Simulation summary

bare anatase TiO2(101), etch step HBr(g) → Br (on 1 Ti) + H (on 1 O) (HBr splitting its H-Br bond, starting over Ti and O), 1.16 nm² cell by r²SCAN+rVV10 => zero-point correction to the adsorption energy before reaction 0.03 eV, zero-point correction to ΔE$_{r}$, infinitely separated reactants to product 0.12 eV
OH-terminated α-cristobalite SiO$_{2}$(101), 4.9 single SiOH/nm², reaction O-SiH2(NHtBu)* + H2O → O-SiH2(OH)* + tBuNH2 (co-reactant's ligand exchange; following O-H* + SiH2(NHtBu)2 → O-SiH2(NHtBu)* + tBuNH2; the grafted Si is bonded to one O of the surface), 1.63 nm² supercell by r²SCAN+rVV10 => zero-point energy correction to the adsorption energy before reaction 0.10 eV, ΔE$_{ZPE}$ of the overall reaction, from separated reactants to separated products 0.12 eV
otherwise H-terminated Si(001)-(2×1), reaction B2H6(g) → BH3* + BH3(g) (dissociative adsorption) at the two atoms of one dimer (bare Ge and bare Ge), 2.36 nm² supercell by r²SCAN+rVV10 => zero-point energy correction to the adsorption energy before reaction 0.02 eV, ΔE$_{ZPE}$ of the overall reaction, from separated reactants to separated products -0.20 eV
(2×1)-reconstructed Si(100) carrying one H on every dimer atom, etch step (*Si)SiF3 + H2O2(g) → *Si(OH) + SiF3(OH)(g) (H2O2 breaking the last Si-Si back bond; once the site has reacted with 2 HF), 1.18 nm² supercell by r²SCAN+rVV10 => zero-point correction to the adsorption energy before reaction 0.04 eV, zero-point contribution to the reaction energy with reactants and products both at infinite separation 0.01 eV
fluorinated (010)-oriented beta-phase Ga$_{2}$O$_{3}$, fluorine areal density 11.6×10¹⁴ cm⁻², ligand transfer F* + CCl4 → Cl* + CFCl3, which hands Cl to a top Ga atom (originally bonded to 3 F and 2 O), 1.37 nm² supercell by r²SCAN+rVV10 (remark: the surface is metastable, as it has a lower form) => zero-point correction to the adsorption energy before reaction 0.02 eV
alpha-AlF$_{3}$ (01-12), 5-fold coordinated site, ligand transfer F* + SnCl4 → Cl* + SnFCl3, which hands Cl to a top Al atom (originally bonded to 5 F), 1.92 nm² supercell by r²SCAN+rVV10 => zero-point correction to the adsorption energy before reaction 0.04 eV
otherwise hydrogen-terminated 4H-SiC(0001) surface with steps one bilayer high, reaction SiCl2(g) → SiCl2* (addition to dangling bonds; one Si atom bonds to the bare site) at a bare C atom at a step's edge, co-adsorbed H on an adjacent C, slab supercell with 2.62 nm² surface area per side by r²SCAN+rVV10 => zero-point energy correction to the adsorption energy before reaction 0.02 eV, change in the product's energy relative to the separated reactants on including ZPE 0.05 eV
bare amorphous HfO$_{2}$ surface, ligand transfer O* + NbCl5 → O-NbCl4* + Cl*, which hands Cl to a top Hf atom (originally bonded to 5 O), 1.19 nm² supercell by r²SCAN+rVV10 (remark: one patch of a glass that a learned potential made) => zero-point correction to the adsorption energy before reaction 0.04 eV, zero-point correction to ΔE$_{r}$, infinitely separated reactants to product 0.03 eV
pristine Ru(0001) surface, reaction O2 → O* + O* (dissociative adsorption), 1.01 nm² supercell by r²SCAN+rVV10 => zero-point energy correction to the adsorption energy before reaction 0.03 eV, change in the product's energy relative to the separated reactants on including ZPE 0.04 eV
β phase of the clean GaAs(001)-c(4×4) surface, reaction Zn(C2H5)2(g) → ZnC2H5* + C2H5* (dissociative adsorption) at the two atoms of one dimer (bare As and bare As), middle dimer of the dimer group, 1.28 nm² slab cell by r²SCAN+rVV10 => zero-point energy correction to the adsorption energy before reaction 0.00 eV
clean GaN(10-10) under +3.0% biaxial strain, reaction Ga(CH3)3(g) → Ga(CH3)2* + CH3* (dissociative adsorption; Ga(CH3)2 goes to the N atom and CH3 to the Ga atom) at two bonded surface atoms (bare Ga and bare N), 1.40 nm² supercell by r²SCAN+rVV10 => zero-point energy correction to the adsorption energy before reaction 0.02 eV, change in the product's energy relative to the separated reactants on including ZPE 0.06 eV
a-Si$_{3}$N$_{4}$ (4.3 F nm⁻², 4.3 NH nm⁻²), etch step (*N)3SiF + HCl(g) → (*N)2SiClF + *NH (HCl breaking the Si-N back bond), reacting Si: initial d(Si-F) = 1.58 Å, d(Si-N) = 1.73, 1.77, 1.80 Å, 1.77 Å bond broken, 1.16 nm² supercell by r²SCAN+rVV10 (remark: one patch of a glass that a learned potential made; one site of one small amorphous model; the surface is metastable, as it has a lower form) => ZPE correction to the reactant adsorption energy 0.05 eV
adsorbate-free α-MoO$_{3}$(010), ligand transfer O* + PCl3 → O-PCl2* + Cl*, which hands Cl to a top Mo atom (originally bonded to 6 O), 1.29 nm² supercell by r²SCAN+rVV10 (remark: an electron probably moves on adsorption; the adsorbed molecule has all but reacted; the slab may be too thin; the surface has already gained unpaired spins) => zero-point correction to the adsorption energy before reaction 0.05 eV
bare Cu(110), reaction MoO2Cl2 → MoO2Cl* + Cl* (dissociative adsorption), 1.08 nm² cell by r²SCAN+rVV10 => zero-point energy correction to the adsorption energy before reaction 0.00 eV, change in the product's energy relative to the separated reactants on including ZPE 0.00 eV
amorphous InGaZnO4 with 6.9 OH per nm², reaction O-H* + Ta(NtBu)(NEt2)3 → O-Ta(NtBu)(NEt2)2* + HNEt2 (first ligand exchange), 1.16 nm² cell by r²SCAN+rVV10 (remark: one patch of a glass that a learned potential made) => zero-point energy correction to the adsorption energy before reaction 0.00 eV, ΔE$_{ZPE}$ of the overall reaction, from separated reactants to separated products 0.04 eV
otherwise H-terminated Ge(001)-(2×1), reaction GeCl2(g) → GeCl2* (addition to dangling bonds; the Ge atom bridges the two sites) at the two atoms of one dimer (bare Ge and bare Ge), 2.56 nm² supercell by r²SCAN+rVV10 (remark: one of the step's bonds has already formed) => zero-point energy correction to the adsorption energy before reaction 0.03 eV
Ir(111), with a quarter layer of O in fcc hollows (2×2), etch step HCl(g) → Cl (on 1 Ir) + H (on 1 O) (HCl splitting its H-Cl bond, starting over Ir and O), 1.02 nm² supercell by r²SCAN+rVV10 => zero-point correction to the adsorption energy before reaction 0.05 eV, zero-point correction to ΔE$_{r}$, infinitely separated reactants to product 0.14 eV
LaF$_{3}$(0001) surface, ligand transfer F* + Sn(acac)2 → acac* + SnF(acac), which hands acac to a top La atom (originally bonded to 9 F), 1.33 nm² supercell by r²SCAN+rVV10 => zero-point correction to the adsorption energy before reaction -0.01 eV
clean NiAl(110), etch step SF6(g) → 2 F (each on 1 Al) + SF4 (on 1 Ni), where the SF4 is held only through its F, with no bond from its S to the surface (SF6 breaking its S-F bond), 0.92 nm² supercell by r²SCAN+rVV10 => zero-point correction to the adsorption energy before reaction 0.01 eV, zero-point correction to ΔE$_{r}$, infinitely separated reactants to product -0.14 eV
AlN(10-10), with one NH2 on each top Al and one H on each top N, reaction N-H* + SiH(NMe2)3 → N-SiH(NMe2)2* + HNMe2 (first ligand exchange), 0.93 nm² cell by r²SCAN+rVV10 => zero-point energy correction to the adsorption energy before reaction 0.01 eV
hydroxylated α-Al$_{2}$O$_{3}$(0001) with 15.3 bridging OH/nm², reaction O-SiMe3* + H2O → O-H* + SiMe3(OH) (inhibitor's displacement; following O-H* + SiMe3(NMe2) → O-SiMe3* + HNMe2; the grafted Si is bonded to one O of the surface), 1.37 nm² supercell by r²SCAN+rVV10 => zero-point energy correction to the adsorption energy before reaction 0.10 eV
adsorbate-free In$_{2}$O$_{3}$(111) (bixbyite), ligand transfer O* + Hhfac → O-H* + hfac*, which hands hfac to a top In atom (originally bonded to 5 O), 1.78 nm² supercell by r²SCAN+rVV10 => zero-point correction to the adsorption energy before reaction 0 eV, zero-point correction to ΔE$_{r}$, infinitely separated reactants to product 0.00 eV
pristine Mo(110) surface, reaction EtSH → SEt* + H* (dissociative adsorption), 1.12 nm² supercell by r²SCAN+rVV10 => zero-point energy correction to the adsorption energy before reaction 0.04 eV, change in the product's energy relative to the separated reactants on including ZPE -0.02 eV